Relaxed structures from a DFT study of Zn on Al's site near the interface of amorphous Al2O3 on amorphous InGaZnO4

They can include metastable forms and reference structures, such as a clean host or a free molecule. Learned potentials proposed many of the starting structures, and made any amorphous part.

A periodic cell (Al51Ga20In20O158Zn21, net moment 1 μB), relaxed in HSE06:
270
Lattice="11 0 0 0 11 0 0 0 25.6374" pbc="T T T"
Ga 8.338 3.675 0.296
O 0.226 9.914 0.257
O 5.601 7.054 0.364
O 7.572 9.389 0.359
In 2.567 3.921 0.511
Zn 6.834 0.16 0.625
Zn 3.55 0.513 0.661
O 8.998 5.274 1.04
In 3.516 7.486 1.049
Ga 5.655 5.235 1.076
In 10.949 6.098 1.126
In 9.423 9.044 1.14
O 5.836 3.206 1.194
O 1.309 7.703 1.176
O 3.81 5.367 1.336
O 3.062 2.182 1.633
O 9.073 2.64 1.648
O 3.328 9.784 1.58
Zn 10.98 2.858 1.655
O 0.394 0.936 1.763
Zn 1.461 9.639 1.832
O 5.709 0.269 2.238
O 0.916 4.45 2.187
Ga 5.81 2.054 2.568
O 9.663 7.463 2.558
O 8.85 10.501 2.614
O 6.4 5.587 2.822
Zn 8.456 5.73 2.893
O 4.383 7.695 3.018
Ga 10.415 0.271 3.159
Ga 2.88 1.987 3.433
In 4.329 9.875 3.423
O 0.441 9.684 3.515
Zn 8.845 2.791 3.563
O 1.145 6.688 3.729
O 7.157 1.951 3.824
O 4.63 2.643 3.888
Zn 5.044 4.659 3.982
Ga 1.391 4.844 3.96
Ga 10.8 7.915 3.954
O 2.949 0.319 4.135
O 9.269 4.513 4.249
Zn 2.976 7.089 4.244
In 6.077 7.347 4.309
In 7.501 10.879 4.289
O 1.676 2.973 4.354
O 6.086 9.408 4.393
O 10.115 1.425 4.555
O 3.252 5.148 4.558
Zn 1.67 10.12 5.024
O 7.921 6.923 5.087
O 3.06 8.8 5.112
Ga 5.739 2.366 5.514
O 6.21 4.171 5.514
Zn 0.142 2.876 5.658
O 10.688 8.064 5.744
O 8.816 10.08 5.704
O 0.861 4.848 5.864
O 6.674 0.901 6.048
In 8.26 5.01 5.958
O 5.085 6.807 6.111
In 2.801 3.988 6.341
O 4.155 2.284 6.568
In 9.85 0.489 6.75
Zn 0.33 6.487 6.705
In 8.751 8.206 6.686
O 0.912 10.695 6.734
In 3.93 8.276 6.939
Zn 2.77 0.884 7.087
O 9.756 2.572 7.1
O 1.511 2.497 7.178
O 4.217 10.362 7.319
Zn 5.642 5.369 7.382
O 9.448 6.232 7.374
O 1.819 7.625 7.588
O 7.437 4.425 7.791
O 7.063 8.792 7.839
In 6.444 10.811 7.767
Ga 0.871 9.219 7.871
O 3.987 4.468 7.983
O 8.474 0.408 8.396
In 8.075 2.558 8.534
Ga 4.394 2.696 8.533
O 10.17 8.886 8.484
O 6.066 1.893 8.665
In 0.255 3.027 8.787
Zn 8.563 5.514 9.009
O 3.335 1.145 9.093
O 4.226 8.3 9.052
Ga 3.901 10.192 9.198
O 5.915 6.081 9.285
O 1.986 9.724 9.329
O 10.964 1.064 9.453
O 9.46 3.818 9.644
Zn 2.259 7.565 9.571
In 6.308 8.116 9.653
O 5.679 10.397 9.868
O 1.646 3.906 10.022
Zn 1.667 0.497 10.059
Ga 9.986 7.929 10.076
O 8.325 7.066 10.214
In 9.384 0.192 10.411
O 4.491 3.412 10.371
Ga 4.688 5.272 10.363
O 0.477 6.938 10.404
Zn 6.037 1.334 10.571
O 7.97 1.701 10.676
O 3.2 6.396 10.774
Ga 2.838 3.016 11.187
O 9.742 9.362 11.278
In 1.187 5.338 11.611
O 2.147 1.396 11.662
In 9.166 3.033 11.706
O 3.387 9.343 11.845
O 5.416 5.915 12.03
Zn 7.504 6.338 11.965
Ga 4.211 7.5 11.983
O 5.896 8.451 11.974
O 5.208 1.22 12.278
O 10.961 3.679 12.292
Zn 5.016 10.319 12.348
O 8.097 4.615 12.45
O 10.086 1.017 12.533
O 2.811 4.226 12.542
Ga 0.896 1.235 12.978
Ga 9.793 8.917 13.079
O 8.288 7.775 13.228
Ga 2.28 9.113 13.323
Zn 4.343 4.871 13.433
O 0.533 8.275 13.421
O 3.246 7.354 13.516
O 0.57 5.617 13.637
Ga 5.937 2.025 13.714
O 7.797 2.193 13.781
Ga 6.672 8.445 13.785
O 1.492 10.742 13.89
O 5.872 3.828 14.031
Al 0.059 3.998 14.089
Al 7.732 4.077 14.085
O 6.249 10.198 14.072
O 0.857 2.42 14.335
O 9.496 9.976 14.546
Al 0.634 6.982 14.647
In 9.302 1.087 14.764
O 9.417 3.824 14.849
O 7.445 5.586 15.065
O 3.071 9.23 15.111
O 5.727 7.607 15.23
O 4.111 5.692 15.341
Al 3.62 7.505 15.324
O 5.324 1.456 15.404
O 10.18 7.253 15.588
Al 1.9 10.437 15.642
O 1.957 6.765 15.745
Al 6.187 10.933 15.677
O 3.055 3.381 15.804
Al 5.805 5.696 15.839
O 0.667 4.253 16.009
Al 9.807 8.994 16.006
Al 1.381 2.506 16.069
Al 2.438 5.034 16.063
Al 8.625 6.504 16.06
O 7.83 0.32 16.216
O 2.215 0.989 16.311
Al 4.574 2.758 16.434
O 8.174 8.268 16.351
O 0.423 9.675 16.386
O 10.491 1.878 16.472
Al 9.785 3.576 16.663
O 5.718 4.111 16.797
O 5.521 9.753 16.785
Al 6.498 8.223 16.934
O 8.053 2.828 17.238
O 8.926 5.158 17.197
O 3.944 7.668 17.269
O 6.651 6.394 17.372
Al 7.265 4.345 17.625
O 2.691 10.158 17.696
Al 7.88 1.168 17.769
O 2.492 5.199 17.831
Al 4.161 9.322 17.81
O 4.248 1.938 17.949
O 1.517 2.59 18.043
Al 0.958 9.588 18.105
Al 2.6 1.042 18.157
Al 2.715 6.866 18.3
O 10.311 3.533 18.48
O 6.457 0.559 18.63
Al 10.863 1.807 18.623
O 1.361 7.939 18.552
O 10.199 9.11 18.622
Al 1.16 4.299 18.665
O 6.721 8.5 18.711
O 0.842 0.236 18.819
O 9.299 0.837 18.756
O 0.134 5.744 18.94
Al 7.211 6.801 19.147
Al 9.46 5.056 19.211
O 7.464 4.753 19.336
O 8.946 6.837 19.306
Al 10.691 7.446 19.288
Al 5.07 1.502 19.492
O 4.543 9.374 19.579
Al 9.465 10.331 19.664
Al 6.36 9.998 19.782
O 3.322 0.832 19.905
O 3.502 6.698 19.879
O 1.933 4.23 20.347
O 0.446 1.965 20.43
O 5.919 2.854 20.449
O 5.974 6.413 20.371
O 7.975 10.165 20.486
Al 0.932 0.248 20.714
Al 4.846 7.797 20.658
Al 6.172 4.652 20.789
O 1.939 9.764 20.795
O 5.605 0.392 20.888
O 9.768 4.714 20.941
Al 2.957 5.504 21.044
O 0.058 7.494 21.019
Al 3.661 10.345 20.961
O 10.386 10.464 21.11
O 6.173 8.819 21.429
Al 1.317 3.008 21.485
O 4.395 4.681 21.739
Al 6.589 1.71 21.776
Al 0.044 5.795 21.808
Al 1.614 8.198 21.755
O 3.569 8.361 21.809
O 1.821 6.317 22.111
Al 7.569 9.641 22.122
O 8.257 2.364 22.203
O 7.208 4.853 22.302
Al 8.894 4.164 22.384
O 1.005 0.507 22.52
O 2.707 2.481 22.519
O 0.44 3.988 22.63
O 3.854 10.934 22.736
Al 4.149 3.394 22.948
Al 10.59 10.269 22.873
O 7.067 0.187 22.995
O 9.025 9.084 22.981
O 5.612 2.412 23.119
O 9.789 5.945 23.092
Al 2.471 0.863 23.308
O 0.727 8.878 23.272
Zn 4.092 8.048 23.59
O 4.999 6.254 23.695
Al 9.29 7.479 23.742
Al 5.375 10.897 23.669
Al 8.616 1.632 23.808
Al 6.686 5.686 23.761
O 9.973 0.519 24.16
O 9.304 3.51 24.174
O 7.586 7.148 24.165
O 5.542 9.238 24.211
Al 0.087 3.894 24.324
O 4.074 3.485 24.709
O 2.73 8.081 24.856
O 2.122 0.53 24.962
Al 5.723 2.644 25.031
Al 0.987 8.412 25.03
O 6.723 4.536 25.111
O 5.175 0.834 25.177
O 7.499 1.923 25.18
O 1.004 5.09 25.211
O 10.237 7.667 25.23
Al 6.582 8.23 25.162
O 0.539 2.546 25.355
Al 0.417 0.73 25.512

A periodic cell (Al51Ga20In20O158Zn21, charge -1), relaxed in HSE06:
270
Lattice="11 0 0 0 11 0 0 0 25.6374" pbc="T T T"
O 0.199 9.91 0.243
Ga 8.333 3.674 0.253
O 7.554 9.409 0.341
In 2.57 3.95 0.444
O 5.548 7.186 0.382
Zn 6.71 0.102 0.62
Zn 3.502 0.561 0.625
O 8.891 5.294 1.028
Ga 5.66 5.351 0.979
In 10.884 6.106 1.121
In 3.491 7.511 1.062
In 9.394 9.057 1.107
O 5.894 3.286 1.171
O 1.274 7.708 1.19
O 3.809 5.386 1.279
O 3.049 2.234 1.615
O 9.111 2.657 1.616
Zn 0.018 2.869 1.628
O 3.305 9.861 1.6
O 0.401 0.938 1.733
Zn 1.434 9.659 1.811
O 0.865 4.495 2.2
O 5.774 0.307 2.34
Ga 5.835 2.131 2.539
O 9.618 7.487 2.55
O 8.817 10.537 2.555
O 6.347 5.657 2.788
Zn 8.393 5.771 2.885
O 4.291 7.725 3.036
Ga 10.377 0.295 3.101
Ga 2.857 2.036 3.416
Zn 8.865 2.86 3.51
O 0.403 9.716 3.505
In 4.255 9.907 3.458
O 7.168 2.059 3.81
O 4.614 2.689 3.847
O 1.081 6.728 3.774
Zn 4.997 4.7 3.914
Ga 1.351 4.885 3.964
Ga 10.741 7.962 3.951
In 7.382 10.918 4.149
O 2.906 0.382 4.158
O 9.257 4.572 4.24
Zn 2.905 7.13 4.267
In 6.002 7.357 4.286
O 1.655 3.019 4.353
O 6.01 9.411 4.407
O 10.127 1.466 4.5
O 3.22 5.188 4.548
Zn 1.607 10.183 5.028
O 7.856 6.934 5.053
O 2.985 8.849 5.122
Ga 5.713 2.433 5.479
O 6.165 4.24 5.484
O 8.725 10.089 5.548
Zn 0.149 2.948 5.676
O 10.607 8.12 5.747
O 6.578 0.908 5.948
O 0.856 4.904 5.89
In 8.228 5.034 5.945
O 5.031 6.856 6.115
In 2.8 4.043 6.353
In 9.777 0.546 6.507
O 4.155 2.341 6.571
In 8.648 8.242 6.595
Zn 0.278 6.548 6.705
O 0.821 10.741 6.725
In 3.863 8.318 6.937
O 9.748 2.605 7.049
Zn 2.762 0.953 7.093
O 1.509 2.538 7.181
O 4.159 10.412 7.295
Zn 5.623 5.42 7.378
O 9.393 6.31 7.37
O 1.732 7.71 7.609
In 6.377 10.841 7.676
O 7.422 4.44 7.772
O 7.053 8.834 7.831
Ga 0.819 9.319 7.924
O 3.986 4.506 7.991
O 8.44 0.437 8.167
In 8.092 2.572 8.515
Ga 4.416 2.736 8.555
O 6.087 1.91 8.665
O 10.133 9.066 8.653
In 0.252 3.026 8.808
Zn 8.558 5.516 9.008
O 4.197 8.35 9.028
O 3.336 1.186 9.108
Ga 3.889 10.245 9.189
O 5.909 6.126 9.271
O 1.978 9.785 9.351
O 10.971 1.101 9.549
O 9.445 3.801 9.633
Zn 2.257 7.61 9.582
In 6.29 8.152 9.661
O 5.695 10.409 9.79
O 1.669 3.902 10.017
In 9.372 10.935 10
Zn 1.673 0.527 10.149
O 8.332 7.059 10.224
Ga 9.988 7.911 10.152
O 4.511 3.451 10.369
Ga 4.705 5.307 10.38
O 0.489 6.93 10.391
Zn 6.141 1.258 10.569
O 8.097 1.509 10.603
O 3.225 6.445 10.767
Ga 2.867 3.03 11.199
O 9.758 9.379 11.313
In 1.19 5.331 11.607
O 2.187 1.419 11.729
In 9.211 2.838 11.754
O 5.896 8.496 11.937
O 3.381 9.37 11.882
O 5.453 5.943 12.029
Zn 7.553 6.272 11.98
Ga 4.228 7.532 11.993
O 5.248 1.237 12.249
O 10.968 3.681 12.259
O 8.134 4.518 12.394
Zn 4.986 10.348 12.425
O 2.852 4.282 12.511
O 10.152 1.091 12.815
Ga 0.977 1.255 13.104
Ga 9.807 8.938 13.115
O 8.3 7.769 13.197
O 0.555 8.273 13.436
Ga 2.298 9.112 13.38
Zn 4.35 4.927 13.46
O 3.294 7.345 13.532
O 0.575 5.617 13.634
Ga 5.931 2.057 13.711
O 7.786 2.181 13.774
Ga 6.69 8.439 13.762
O 5.887 3.86 14.016
O 1.555 10.746 13.975
Al 0.088 3.99 14.051
Al 7.774 4.054 14.057
O 6.249 10.192 14.055
O 1.068 2.552 14.347
O 9.512 9.939 14.601
Al 0.653 6.969 14.662
In 9.308 1.073 14.807
O 9.47 3.782 14.827
O 7.495 5.572 15.028
O 3.127 9.215 15.133
O 5.766 7.596 15.209
O 5.322 1.457 15.391
O 4.154 5.695 15.38
Al 3.661 7.496 15.36
O 10.203 7.223 15.608
O 1.991 6.759 15.733
Al 1.976 10.418 15.738
Al 6.19 10.931 15.662
Al 5.861 5.662 15.827
O 3.101 3.418 15.891
Al 1.442 2.531 16.108
O 0.692 4.272 16.12
Al 2.474 5.063 16.145
Al 8.633 6.492 16.081
Al 9.853 8.962 16.052
O 7.828 0.305 16.206
O 2.27 1.007 16.34
O 8.205 8.257 16.359
O 0.477 9.63 16.418
O 10.565 1.871 16.456
Al 4.602 2.739 16.477
Al 9.857 3.573 16.657
O 5.774 4.079 16.79
O 5.536 9.741 16.753
Al 6.519 8.22 16.919
O 8.105 2.771 17.201
O 8.948 5.118 17.171
O 6.704 6.381 17.339
O 3.999 7.657 17.323
Al 7.326 4.278 17.61
O 2.716 10.134 17.661
Al 7.885 1.13 17.773
Al 4.215 9.329 17.843
O 2.55 5.234 17.91
O 4.286 1.903 17.983
O 1.548 2.586 18.082
Al 1.014 9.543 18.146
Al 2.628 1.035 18.196
O 10.315 3.497 18.492
Al 2.853 6.87 18.464
O 6.482 0.525 18.643
Al 10.879 1.782 18.611
Al 1.165 4.306 18.649
O 1.437 7.898 18.614
O 10.239 9.063 18.612
O 9.326 0.778 18.722
O 6.749 8.493 18.684
O 0.873 0.22 18.808
O 0.113 5.722 18.891
Al 7.219 6.813 19.122
Al 9.458 5.023 19.225
O 7.526 4.671 19.309
O 8.953 6.813 19.301
Al 10.718 7.404 19.284
Al 5.1 1.417 19.522
O 4.572 9.518 19.547
Al 9.459 10.275 19.64
Al 6.34 9.914 19.814
O 3.335 0.812 19.951
O 3.577 6.654 20.061
O 6.053 6.329 20.346
O 0.407 1.924 20.437
O 5.992 2.804 20.404
O 1.86 4.231 20.365
O 7.982 10.109 20.476
Al 0.905 0.217 20.703
Al 6.222 4.582 20.735
O 1.873 9.721 20.736
Al 3.615 10.219 20.945
O 5.715 0.38 20.956
O 9.783 4.703 20.956
O 0.083 7.445 21.014
Al 2.958 5.414 21.109
O 10.36 10.431 21.097
Al 4.992 7.471 21.257
Al 1.259 2.99 21.475
O 6.221 8.788 21.463
O 4.381 4.474 21.644
Al 6.668 1.72 21.712
Al 1.631 8.163 21.747
Al 0.06 5.774 21.822
O 3.545 8.484 21.826
Al 7.598 9.648 22.132
O 8.288 2.384 22.209
O 1.838 6.291 22.161
O 7.196 4.811 22.277
Al 8.889 4.196 22.418
O 0.969 0.438 22.515
O 2.631 2.427 22.506
O 0.439 3.985 22.646
O 3.841 10.949 22.721
Al 4.129 3.25 22.867
O 5.134 6.688 22.932
Al 10.581 10.224 22.859
O 7.21 0.22 23.047
O 9.039 9.069 22.997
O 5.569 2.215 23.089
O 9.782 5.953 23.083
Al 2.433 0.813 23.279
O 0.722 8.842 23.27
Al 5.397 0.101 23.598
Al 6.503 5.821 23.564
Zn 4.082 8.235 23.655
Al 8.53 1.516 23.764
Al 9.246 7.455 23.752
O 9.959 0.51 24.164
O 9.302 3.589 24.198
O 7.537 7.166 24.153
O 5.565 9.422 24.21
Al 0.069 3.906 24.326
O 4.05 3.473 24.624
O 2.09 0.512 24.941
O 2.709 8.112 24.886
Al 5.723 2.737 25.019
O 6.502 4.655 24.96
Al 0.96 8.403 25.026
O 7.481 2.031 25.135
Al 6.539 8.291 25.106
O 5.175 0.908 25.229
O 0.974 5.109 25.223
O 10.207 7.652 25.238
O 0.558 2.554 25.338
Al 0.383 0.732 25.474

A periodic cell (Al51Ga20In20O158Zn21, charge +1), relaxed in HSE06:
270
Lattice="11 0 0 0 11 0 0 0 25.6374" pbc="T T T"
O 0.196 9.927 0.243
Ga 8.395 3.664 0.264
O 7.549 9.382 0.394
In 2.558 3.912 0.476
Zn 6.762 0.134 0.599
Zn 3.566 0.503 0.672
O 9.005 5.271 1.031
Ga 5.636 5.048 1.136
In 10.945 6.089 1.112
In 3.414 7.505 1.072
O 5.8 3.135 1.211
O 3.835 5.407 1.23
O 1.278 7.716 1.166
In 9.417 9.036 1.167
O 3.057 2.2 1.612
O 9.089 2.621 1.615
O 3.313 9.751 1.573
O 0.417 0.921 1.745
Zn 10.998 2.846 1.665
Zn 1.444 9.716 1.815
O 5.575 0.264 2.142
O 0.932 4.448 2.172
Ga 5.809 1.993 2.603
O 9.683 7.444 2.561
O 8.873 10.459 2.663
O 6.391 5.576 2.781
Zn 8.469 5.728 2.883
O 4.442 7.685 2.962
Ga 10.435 0.274 3.157
Ga 2.891 1.983 3.416
In 4.365 9.874 3.403
Zn 8.837 2.777 3.534
O 0.464 9.681 3.517
O 1.197 6.686 3.707
O 7.171 1.873 3.811
O 4.64 2.632 3.896
Ga 10.842 7.902 3.943
Zn 5.073 4.657 4.045
Ga 1.393 4.833 3.955
O 2.961 0.303 4.089
O 9.234 4.506 4.226
Zn 3.031 7.074 4.242
In 6.109 7.381 4.317
O 6.16 9.438 4.341
O 1.697 2.96 4.353
In 7.631 10.877 4.427
O 10.105 1.476 4.473
O 3.264 5.135 4.544
Zn 1.713 10.095 5.009
O 7.939 6.923 5.083
O 3.133 8.788 5.094
Ga 5.728 2.329 5.538
O 6.234 4.125 5.52
Zn 0.118 2.776 5.637
O 10.716 8.031 5.732
O 0.838 4.808 5.835
O 8.926 10.125 5.857
In 8.271 5.002 5.956
O 6.675 0.884 6.089
O 5.107 6.779 6.088
In 2.773 3.941 6.316
O 4.133 2.241 6.559
Zn 0.342 6.448 6.687
In 8.782 8.194 6.702
O 1.005 10.641 6.751
In 3.968 8.248 6.948
In 9.957 0.397 7.102
Zn 2.767 0.84 7.098
O 9.739 2.501 7.134
O 1.483 2.461 7.165
Zn 5.64 5.341 7.395
O 9.462 6.219 7.372
O 4.236 10.326 7.35
O 1.864 7.56 7.573
O 7.446 4.426 7.79
O 7.054 8.764 7.832
In 6.424 10.792 7.811
O 3.971 4.441 7.945
Ga 0.929 9.145 7.858
O 8.397 0.369 8.53
In 8.046 2.553 8.548
Ga 4.363 2.679 8.524
O 10.207 8.884 8.461
O 6.039 1.891 8.666
In 0.24 3.023 8.773
Zn 8.573 5.514 9.01
O 3.31 1.125 9.088
O 4.239 8.262 9.065
Ga 3.893 10.154 9.234
O 10.906 0.971 9.303
O 5.912 6.047 9.296
O 1.993 9.679 9.342
O 9.461 3.816 9.643
Zn 2.274 7.515 9.572
In 6.319 8.085 9.656
O 5.654 10.391 9.915
Zn 1.62 0.474 10.002
O 1.623 3.89 10.016
Ga 9.998 7.943 10.076
O 8.334 7.071 10.21
O 4.469 3.394 10.363
Ga 4.694 5.249 10.391
O 0.476 6.927 10.393
In 9.353 0.231 10.506
Zn 6.003 1.37 10.581
O 7.931 1.764 10.706
O 3.196 6.363 10.794
Ga 2.816 2.996 11.176
O 9.745 9.361 11.285
O 2.08 1.382 11.605
In 1.183 5.33 11.617
In 9.148 3.083 11.706
O 3.403 9.325 11.836
O 5.409 5.894 12.048
Zn 7.505 6.364 11.98
Ga 4.215 7.484 11.993
O 5.912 8.42 11.981
O 5.187 1.219 12.291
O 10.956 3.672 12.304
Zn 5.042 10.307 12.31
O 10.079 1.012 12.467
O 2.796 4.188 12.547
O 8.094 4.646 12.479
Ga 0.876 1.226 12.959
Ga 9.798 8.922 13.088
O 8.294 7.783 13.249
Ga 2.288 9.108 13.311
Zn 4.326 4.845 13.442
O 0.534 8.276 13.422
O 3.238 7.35 13.519
O 0.566 5.613 13.642
Ga 5.936 2.017 13.721
O 7.8 2.192 13.791
Ga 6.673 8.446 13.799
O 1.496 10.741 13.865
O 5.867 3.82 14.042
Al 0.047 3.995 14.101
Al 7.721 4.08 14.102
O 6.255 10.2 14.071
O 0.787 2.377 14.347
Al 0.632 6.982 14.648
O 9.504 9.998 14.552
In 9.293 1.103 14.799
O 9.405 3.824 14.868
O 7.437 5.585 15.083
O 3.065 9.232 15.111
O 5.72 7.605 15.238
O 4.101 5.688 15.341
Al 3.609 7.504 15.326
O 5.319 1.454 15.413
O 10.178 7.259 15.592
Al 1.888 10.44 15.616
Al 6.182 10.933 15.675
O 3.044 3.374 15.796
Al 5.793 5.695 15.844
O 1.95 6.764 15.751
O 0.663 4.247 15.998
Al 9.804 9 16.012
Al 1.371 2.501 16.07
Al 2.431 5.031 16.062
Al 8.624 6.509 16.063
O 7.82 0.328 16.23
O 2.203 0.981 16.309
Al 4.565 2.759 16.435
O 8.167 8.272 16.353
O 0.427 9.677 16.378
O 10.482 1.884 16.51
Al 9.775 3.587 16.679
O 5.703 4.113 16.807
O 5.519 9.756 16.788
Al 6.488 8.219 16.932
O 8.926 5.17 17.212
O 8.041 2.845 17.258
O 3.939 7.669 17.274
O 6.641 6.39 17.383
Al 7.25 4.365 17.636
O 2.692 10.165 17.718
Al 7.862 1.182 17.778
O 2.483 5.198 17.831
Al 4.159 9.324 17.807
O 4.234 1.942 17.956
O 1.516 2.589 18.044
Al 0.962 9.588 18.096
Al 2.593 1.04 18.152
Al 2.714 6.863 18.305
O 10.315 3.546 18.49
O 6.439 0.572 18.645
Al 10.853 1.811 18.605
O 1.359 7.937 18.558
O 10.198 9.112 18.6
Al 1.168 4.293 18.681
O 6.698 8.498 18.711
O 0.828 0.234 18.819
O 9.285 0.85 18.761
O 0.148 5.74 18.998
Al 7.209 6.808 19.15
Al 9.457 5.063 19.215
O 8.946 6.847 19.293
Al 10.686 7.453 19.285
O 7.452 4.774 19.352
Al 5.053 1.508 19.498
O 4.535 9.389 19.587
Al 9.468 10.334 19.64
Al 6.355 10.002 19.776
O 3.326 0.826 19.916
O 3.517 6.694 19.882
O 0.444 1.969 20.426
O 5.901 2.895 20.442
O 1.973 4.214 20.351
O 5.983 6.435 20.4
O 7.978 10.154 20.451
Al 0.908 0.251 20.706
Al 4.848 7.81 20.656
Al 6.167 4.688 20.809
O 1.905 9.751 20.79
O 5.65 0.422 20.922
O 9.729 4.733 20.949
Al 3.61 10.321 20.942
O 0.022 7.511 21.024
Al 2.97 5.505 21.057
O 10.364 10.476 21.104
O 6.176 8.841 21.42
Al 1.319 3.007 21.479
Al 6.651 1.764 21.69
Al 1.583 8.184 21.745
O 4.408 4.706 21.805
Al 0.036 5.793 21.773
O 3.563 8.354 21.809
O 1.804 6.324 22.084
Al 7.581 9.669 22.094
O 8.255 2.451 22.186
Al 8.882 4.223 22.418
O 7.149 4.886 22.379
O 0.992 0.494 22.515
O 2.695 2.465 22.528
O 0.449 4.002 22.611
O 3.823 10.912 22.715
Al 4.157 3.345 22.917
Al 10.577 10.281 22.865
O 7.217 0.274 22.957
O 9.016 9.109 22.982
O 5.559 2.233 23.075
O 9.804 5.952 23.081
Al 2.45 0.847 23.308
O 0.695 8.867 23.267
Al 5.424 0.151 23.518
Zn 4.037 8.46 23.613
Al 8.548 1.561 23.739
Al 9.352 7.503 23.708
Al 6.694 5.733 23.849
O 9.963 0.537 24.143
O 7.65 7.18 24.139
O 5.662 9.443 24.061
O 9.311 3.565 24.175
Al 0.094 3.91 24.304
O 5.143 6.619 24.278
O 4.136 3.517 24.672
O 2.717 8.164 24.865
O 2.12 0.522 24.965
Al 0.959 8.438 25.034
Al 6.658 8.376 24.961
O 7.484 1.957 25.139
Al 5.72 2.62 25.055
O 5.16 0.855 25.152
O 6.71 4.567 25.18
O 1.024 5.105 25.191
O 10.231 7.674 25.233
O 0.557 2.563 25.341
Al 0.405 0.744 25.493
O 5.516 7.105 25.628
